Compound	Symmetry	Case	Theory	Electron affinity [eV]
Pb3S2Se	P2_1/m, no. 11	(010) surface plane, 8.4 Å film	GGA-PBEsol	3.46